| formula | symmetry | case | theory | remark | result |
|---|---|---|---|---|---|
| CdHg2Zn3Te6 | No. 157 | - | PBEsol | - | shear modulus (Hill average) 17.47 GPa; Young's modulus (Hill average) 46.36 GPa; highest zone-centre vibration of the computed cell 173.9 cm⁻¹; energy of mixing from CdZnTe2 and HgZnTe2 in the P3m1 structure 0.609 meV/atom; Poisson's ratio (Hill average) 0.327; longitudinal speed of sound in a polycrystal 3.219 km/s |
| V6Ge2P | No. 157 | - | r2SCAN | - | density of states within about 0.4 eV of the Fermi level 0.843 states/eV per atom |
| AgCu2Al4 | No. 107 | - | LDA | - | density of states within about 0.4 eV of the Fermi level 0.347 states/eV per atom |
| In3Ga2N5 | No. 160 | S-on-N substitution (site 3 of 5), 6.67% S doping | HSE06 | - | calculated widest gap near the Fermi level 0.807 eV; calculated gap between filled and empty levels 0.000 eV |
| Cs2MgCdBi2 | P-4m2 | neutral Cd-on-Mg antisite, 24-atom cell, from the pure elements | r2SCAN | - | defect formation energy 0.59 eV |
| Ga5N2As2Sb | R3m | - | PBEsol | - | elastic constant C44 33.78 GPa; Poisson's ratio (Hill average) 0.288; longitudinal speed of sound in a polycrystal 4.820 km/s; transverse speed of sound in a polycrystal 2.628 km/s; elastic Debye temperature 328.1 K |
| Zr3MoRu2Si3 | No. 38 | (010) slab, slab thickness = 17.7 Å | LDA | - | density of states within about 0.2 eV of the Fermi level 0.546 states/eV per atom |
| Ca2RhZn3 | No. 166 | neutral Zn vacancy, 24-atom simulation cell, with respect to the elemental phases | MS2 | doubtful: it includes the strain energy of another functional's geometry | defect formation energy 1.32 eV |
| La2IrPt3Ga4 | No. 21 | Zn-on-Ga substitution (site 2 of 3), substituted fraction x = 1/12 | PET-OMAD-S (machine-learned potential) | - | substitution energy 0.41 eV |
| Mn3Pd4In | No. 139 | Cd-on-In substitution, substituted fraction x = 1/4 | r2SCAN | - | density of states within about 0.4 eV of the Fermi level 0.333 states/eV per atom; spin polarisation near the Fermi level 1.59 %; net spin moment of the cell 0.191 μB; largest spin moment on one atom 4.313 μB |
| YZr4O9 | No. 1 | neutral O vacancy (site 9 of 9), 28-site supercell | PBEsol | - | density of states within about 0.4 eV of the Fermi level 0.235 states/eV per atom |
| IrNi3Se8 | No. 164 | two-dimensional structure, 1L | PBEsol | - | density of states within about 0.2 eV of the Fermi level 0.596 states/eV per atom |